DFT results

At the SCAN+rVV10 level, HfNb2Te6 (#162) shows a formation energy of -0.55 eV per atom.
At the TPSS level, NbCoP (P-62m) (remark: doubtful: it includes the strain energy of another functional's geometry) shows a formation energy of -0.86 eV per atom.
At the r²SCAN+rVV10 level, Co2Ni4In2BC (#139) shows a formation energy of -0.09 eV per atom.
According to PET-OMat-S (machine-learned potential), MnIn4 (Im-3m) has a formation energy of 0.02 eV per atom.